r2SCAN-D4//ωB97X-D3(BJ) gives the gas-phase dissociation CoMe2 → CoMe + CH3 (remark: not checked against measurements) a BDE at 0 K of 1.89 eV.
B2GP-PLYP-D3(BJ)//ωB97X-D3(BJ) gives the gas-phase dissociation Al(acac) → Al + acac (acac: acetylacetonato) (remark: not checked against measurements) a BDE at 0 K of 5.25 eV.
CCSD(T)//ωB97X-D3(BJ) gives the dissociation of CHF2O into HCOF and F in the gas phase (parent molecule: difluoromethoxy radical) (remark: not checked against measurements) a BDE at 0 K of 1.03 eV.
PBE0-D3(BJ)//ωB97X-D3(BJ) predicts that the gas-phase dissociation CF3CO → CF2CO + F (parent molecule: trifluoroacetyl radical) (remark: not checked against measurements) has a BDE at 0 K of 3.79 eV.